First-principles data

theta-Al2O3, oxygen-vacancy-assisted migration of oxygen-site chlorine, path: the lowest for long-range travel along one line, charge +3
functional: r2SCAN meta-GGA
remark: not checked against measurements
migration barrier at a hydrostatic volume change of -1.5%: 2.385 eV
migration barrier at a hydrostatic volume change of +1.5%: 2.346 eV
migration barrier at -2% biaxial strain in the (001) plane: 2.387 eV
migration barrier at +2% biaxial strain in the (001) plane: 2.397 eV
migration barrier at -1% strain under uniaxial stress along [100]: 2.207 eV
migration barrier at +1% strain under uniaxial stress along [100]: 2.531 eV

rock-salt TiN [Fm-3m], nitrogen-vacancy-assisted migration of nitrogen-site carbon, path: the lowest for long-range travel
functional: DFT (PBEsol)
remark: a rival form or path lies close; not checked against measurements
migration barrier at a hydrostatic volume change of -1.5%: 4.499 eV
migration barrier at a hydrostatic volume change of +1.5%: 4.271 eV
migration barrier at -2% biaxial strain in the (001) plane in the most favourable orientation: 4.323 eV
migration barrier at +2% biaxial strain in the (001) plane in the most favourable orientation: 3.717 eV
migration barrier at -1% strain under uniaxial stress along [100] in the most favourable orientation: 4.237 eV
migration barrier at +1% strain under uniaxial stress along [100] in the most favourable orientation: 4.237 eV

c-Si, interstitial potassium diffusion, path: the lowest for long-range travel, charge +1
functional: r2SCAN meta-GGA
remark: this method missed its lab check
migration barrier at a hydrostatic volume change of -1.5%: 1.472 eV
migration barrier at a hydrostatic volume change of +1.5%: 1.440 eV
migration barrier at -2% biaxial strain in the (001) plane in the most favourable orientation: 1.471 eV
migration barrier at +2% biaxial strain in the (001) plane in the most favourable orientation: 1.419 eV
migration barrier at -1% strain under uniaxial stress along [110] in the most favourable orientation: 1.388 eV
migration barrier at +1% strain under uniaxial stress along [110] in the most favourable orientation: 1.376 eV

4H-SiC [P6_3mc], interstitial nitrogen diffusion, path: the lowest for long-range travel within one plane, charge -1
functional: r2SCAN meta-GGA
remark: a rival form or path lies close; not checked against measurements
migration barrier at a hydrostatic volume change of -1.5%: 2.506 eV
migration barrier at a hydrostatic volume change of +1.5%: 2.443 eV
migration barrier at -2% biaxial strain in the (001) plane: 2.397 eV
migration barrier at +2% biaxial strain in the (001) plane: 2.437 eV
migration barrier at -1% strain under uniaxial stress along [100] in the most favourable orientation: 2.482 eV
migration barrier at +1% strain under uniaxial stress along [100] in the most favourable orientation: 2.479 eV

alpha-quartz SiO2 [P3221], Li migration by the interstitial mechanism, path: the lowest for long-range travel along one line, charge +1
functional: r2SCAN meta-GGA
remark: not checked against measurements
migration barrier at a hydrostatic volume change of -1.5%: 0.131 eV
migration barrier at a hydrostatic volume change of +1.5%: 0.133 eV
migration barrier at -2% biaxial strain in the (001) plane: 0.144 eV
migration barrier at +2% biaxial strain in the (001) plane: 0.122 eV
migration barrier at -1% strain under uniaxial stress along [100] in the most favourable orientation: 0.121 eV
migration barrier at +1% strain under uniaxial stress along [100] in the most favourable orientation: 0.131 eV

cubic Y2O3, interstitial fluorine diffusion, path: the lowest for long-range travel, charge -1
functional: r2SCAN meta-GGA
remark: a rival form or path lies close; not checked against measurements
migration barrier at a hydrostatic volume change of -1.5%: 1.925 eV
migration barrier at a hydrostatic volume change of +1.5%: 1.849 eV
migration barrier at -2% biaxial strain in the (001) plane in the most favourable orientation: 1.767 eV
migration barrier at +2% biaxial strain in the (001) plane in the most favourable orientation: 1.711 eV
migration barrier at -1% strain under uniaxial stress along [110] in the most favourable orientation: 1.864 eV
migration barrier at +1% strain under uniaxial stress along [110] in the most favourable orientation: 1.827 eV

fluorite-type NiSi2, silicon-vacancy-assisted migration of silicon-site arsenic, path: the lowest for long-range travel
functional: DFT (PBEsol)
remark: not checked against measurements
migration barrier at a hydrostatic volume change of -1.5%: 1.354 eV
migration barrier at a hydrostatic volume change of +1.5%: 1.280 eV
migration barrier at -2% biaxial strain in the (001) plane in the most favourable orientation: 1.309 eV
migration barrier at +2% biaxial strain in the (001) plane in the most favourable orientation: 1.321 eV
migration barrier at -1% strain under uniaxial stress along [100] in the most favourable orientation: 1.335 eV
migration barrier at +1% strain under uniaxial stress along [100] in the most favourable orientation: 1.306 eV

m-ZrO2, interstitial silicon diffusion, path: the lowest for long-range travel within one plane, charge +4
functional: r2SCAN meta-GGA
remark: not checked against measurements
migration barrier at a hydrostatic volume change of -1.5%: 2.107 eV
migration barrier at a hydrostatic volume change of +1.5%: 2.353 eV
migration barrier at -2% biaxial strain in the (001) plane: 2.389 eV
migration barrier at +2% biaxial strain in the (001) plane: 2.051 eV
migration barrier at -1% strain under uniaxial stress along [100]: 2.080 eV
migration barrier at +1% strain under uniaxial stress along [100]: 2.395 eV

monoclinic HfO2, interstitial silver diffusion, path: the lowest for long-range travel, charge +1
functional: r2SCAN meta-GGA
remark: a rival form or path lies close; not checked against measurements
migration barrier at a hydrostatic volume change of -1.5%: 2.720 eV
migration barrier at a hydrostatic volume change of +1.5%: 2.497 eV
migration barrier at -2% biaxial strain in the (001) plane: 2.888 eV
migration barrier at -1% strain under uniaxial stress along [100]: 2.650 eV
migration barrier at +1% strain under uniaxial stress along [100]: 2.576 eV

diamond-cubic Ge [Fd-3m], interstitial hydrogen diffusion, path: the lowest for long-range travel, charge +1
functional: r2SCAN meta-GGA
remark: this method missed its lab check
migration barrier at a hydrostatic volume change of -1.5%: 0.559 eV
migration barrier at a hydrostatic volume change of +1.5%: 0.628 eV
migration barrier at -2% biaxial strain in the (001) plane in the most favourable orientation: 0.518 eV
migration barrier at +2% biaxial strain in the (001) plane in the most favourable orientation: 0.625 eV
migration barrier at -1% strain under uniaxial stress along [110] in the most favourable orientation: 0.590 eV
migration barrier at +1% strain under uniaxial stress along [110] in the most favourable orientation: 0.612 eV

MnP-type NiSi [Pnma], O migration by the interstitial mechanism, path: the lowest for long-range travel along one line
functional: DFT (PBEsol)
remark: a rival form or path lies close; not checked against measurements
migration barrier at a hydrostatic volume change of -1.5%: 0.337 eV
migration barrier at a hydrostatic volume change of +1.5%: 0.340 eV
migration barrier at -2% biaxial strain in the (001) plane: 0.465 eV
migration barrier at +2% biaxial strain in the (001) plane: 0.272 eV
migration barrier at -1% strain under uniaxial stress along [100]: 0.413 eV
migration barrier at +1% strain under uniaxial stress along [100]: 0.267 eV

wurtzite ZnO [P63mc], N migration by the vacancy mechanism, path: the lowest for long-range travel within one plane, on O's site, paired with a vacancy of O, charge +1
functional: r2SCAN meta-GGA
remark: a rival form or path lies close; not checked against measurements
migration barrier at a hydrostatic volume change of -1.5%: 1.522 eV
migration barrier at a hydrostatic volume change of +1.5%: 1.512 eV
migration barrier at -2% biaxial strain in the (001) plane: 1.510 eV
migration barrier at +2% biaxial strain in the (001) plane: 1.482 eV
migration barrier at -1% strain under uniaxial stress along [100] in the most favourable orientation: 1.523 eV
migration barrier at +1% strain under uniaxial stress along [100] in the most favourable orientation: 1.518 eV

W [Im-3m], Ru migration by the vacancy mechanism, path: the lowest for long-range travel, on W's site, paired with a vacancy of W
functional: DFT (PBEsol)
remark: this method missed its lab check
migration barrier at a hydrostatic volume change of -1.5%: 1.668 eV
migration barrier at a hydrostatic volume change of +1.5%: 1.650 eV
migration barrier at -2% biaxial strain in the (110) plane in the most favourable orientation: 1.560 eV
migration barrier at +2% biaxial strain in the (110) plane in the most favourable orientation: 1.496 eV
migration barrier at -1% strain under uniaxial stress along [100] in the most favourable orientation: 1.645 eV
migration barrier at +1% strain under uniaxial stress along [100] in the most favourable orientation: 1.632 eV

Cu [Fm-3m], interstitial helium diffusion, path: the lowest for long-range travel
functional: DFT (PBEsol)
remark: this method missed its lab check
migration barrier at a hydrostatic volume change of -1.5%: 0.059 eV
migration barrier at a hydrostatic volume change of +1.5%: 0.065 eV
migration barrier at -2% biaxial strain in the (111) plane in the most favourable orientation: 0.044 eV
migration barrier at +2% biaxial strain in the (111) plane in the most favourable orientation: 0.046 eV
migration barrier at -1% strain under uniaxial stress along [100] in the most favourable orientation: 0.062 eV
migration barrier at +1% strain under uniaxial stress along [100] in the most favourable orientation: 0.063 eV

anatase TiO2 [I4_1/amd], interstitial silicon diffusion, path: the lowest for long-range travel, charge +4
functional: r2SCAN meta-GGA
remark: not checked against measurements
migration barrier at a hydrostatic volume change of -1.5%: 1.667 eV
migration barrier at a hydrostatic volume change of +1.5%: 1.767 eV
migration barrier at -2% biaxial strain in the (001) plane: 1.733 eV
migration barrier at +2% biaxial strain in the (001) plane: 1.686 eV
migration barrier at -1% strain under uniaxial stress along [100] in the most favourable orientation: 1.711 eV
migration barrier at +1% strain under uniaxial stress along [100] in the most favourable orientation: 1.705 eV

C54-TiSi2, titanium-vacancy-assisted migration of titanium-site aluminum, path: the lowest for long-range travel within one plane
functional: DFT (PBEsol)
remark: a rival form or path lies close; not checked against measurements
migration barrier at a hydrostatic volume change of -1.5%: 4.228 eV
migration barrier at a hydrostatic volume change of +1.5%: 3.979 eV
migration barrier at -2% biaxial strain in the (001) plane: 4.331 eV
migration barrier at +2% biaxial strain in the (001) plane: 3.754 eV
migration barrier at -1% strain under uniaxial stress along [100]: 4.129 eV
migration barrier at +1% strain under uniaxial stress along [100]: 4.066 eV

hexagonal GaN, interstitial tin diffusion, path: the lowest for long-range travel within one plane, charge +2
functional: r2SCAN meta-GGA
remark: a rival form or path lies close; not checked against measurements
migration barrier at a hydrostatic volume change of -1.5%: 1.269 eV
migration barrier at a hydrostatic volume change of +1.5%: 1.282 eV
migration barrier at -2% biaxial strain in the (001) plane: 1.563 eV
migration barrier at +2% biaxial strain in the (001) plane: 1.101 eV
migration barrier at -1% strain under uniaxial stress along [100] in the most favourable orientation: 1.294 eV
migration barrier at +1% strain under uniaxial stress along [100] in the most favourable orientation: 1.215 eV

beta-Si3N4 [P6_3/m], interstitial silver diffusion, path: the lowest for long-range travel along one line, charge 0
functional: r2SCAN meta-GGA
remark: the supercell may bias an open shell's anisotropy; not checked against measurements
migration barrier at a hydrostatic volume change of -1.5%: 0.092 eV
migration barrier at a hydrostatic volume change of +1.5%: 0.091 eV
migration barrier at -2% biaxial strain in the (001) plane: 0.114 eV
migration barrier at +2% biaxial strain in the (001) plane: 0.072 eV
migration barrier at -1% strain under uniaxial stress along [100]: 0.098 eV
migration barrier at +1% strain under uniaxial stress along [100]: 0.092 eV

rock-salt MgO, interstitial nitrogen diffusion, path: the lowest for long-range travel, charge +1
functional: r2SCAN meta-GGA
remark: the supercell may bias an open shell's anisotropy; not checked against measurements
migration barrier at a hydrostatic volume change of -1.5%: 2.379 eV
migration barrier at a hydrostatic volume change of +1.5%: 2.378 eV
migration barrier at -2% biaxial strain in the (001) plane in the most favourable orientation: 2.236 eV
migration barrier at +2% biaxial strain in the (001) plane in the most favourable orientation: 2.201 eV
migration barrier at -1% strain under uniaxial stress along [110] in the most favourable orientation: 2.374 eV
migration barrier at +1% strain under uniaxial stress along [110] in the most favourable orientation: 2.297 eV

zinc-blende InP, interstitial boron diffusion, path: the lowest for long-range travel, charge +1
functional: r2SCAN meta-GGA
remark: a rival form or path lies close; this method missed its lab check
migration barrier at a hydrostatic volume change of -1.5%: 0.699 eV
migration barrier at a hydrostatic volume change of +1.5%: 0.825 eV
migration barrier at -2% biaxial strain in the (001) plane in the most favourable orientation: 0.633 eV
migration barrier at +2% biaxial strain in the (001) plane in the most favourable orientation: 0.812 eV
migration barrier at -1% strain under uniaxial stress along [110] in the most favourable orientation: 0.731 eV
migration barrier at +1% strain under uniaxial stress along [110] in the most favourable orientation: 0.788 eV

bixbyite In2O3, interstitial gold diffusion, path: the lowest for long-range travel, charge +3
functional: r2SCAN meta-GGA
remark: not checked against measurements
migration barrier at a hydrostatic volume change of -1.5%: 1.409 eV
migration barrier at a hydrostatic volume change of +1.5%: 1.394 eV
migration barrier at -2% biaxial strain in the (001) plane in the most favourable orientation: 1.370 eV
migration barrier at +2% biaxial strain in the (001) plane in the most favourable orientation: 1.323 eV
migration barrier at -1% strain under uniaxial stress along [110] in the most favourable orientation: 1.392 eV
migration barrier at +1% strain under uniaxial stress along [110] in the most favourable orientation: 1.402 eV

alpha-Ti, vacancy-mediated titanium self-diffusion, path: a nearest-neighbour hop in the basal plane
functional: DFT (PBEsol)
remark: this method missed its lab check
migration barrier at a hydrostatic volume change of -1.5%: 0.496 eV
migration barrier at a hydrostatic volume change of +1.5%: 0.536 eV
migration barrier at -2% biaxial strain in the (001) plane: 0.461 eV
migration barrier at +2% biaxial strain in the (001) plane: 0.519 eV
migration barrier at -1% strain under uniaxial stress along [100] in the most favourable orientation: 0.438 eV
migration barrier at +1% strain under uniaxial stress along [100] in the most favourable orientation: 0.460 eV

CaF2 [Fm-3m], H migration by the interstitial mechanism, path: the lowest for long-range travel, charge -1
functional: r2SCAN meta-GGA
remark: a rival form or path lies close; not checked against measurements
migration barrier at a hydrostatic volume change of -1.5%: 0.624 eV
migration barrier at a hydrostatic volume change of +1.5%: 0.550 eV
migration barrier at -2% biaxial strain in the (001) plane in the most favourable orientation: 0.636 eV
migration barrier at +2% biaxial strain in the (001) plane in the most favourable orientation: 0.467 eV
migration barrier at -1% strain under uniaxial stress along [110] in the most favourable orientation: 0.588 eV
migration barrier at +1% strain under uniaxial stress along [110] in the most favourable orientation: 0.564 eV

zinc-blende SiGe [F-43m], P migration by the interstitial mechanism, an ordered alloy, path: the lowest for long-range travel, charge -1
functional: r2SCAN meta-GGA
remark: a rival form or path lies close; not checked against measurements
migration barrier at a hydrostatic volume change of -1.5%: 0.665 eV
migration barrier at a hydrostatic volume change of +1.5%: 0.653 eV
migration barrier at +2% biaxial strain in the (001) plane in the most favourable orientation: 0.502 eV
migration barrier at -1% strain under uniaxial stress along [110] in the most favourable orientation: 0.609 eV
migration barrier at +1% strain under uniaxial stress along [110] in the most favourable orientation: 0.654 eV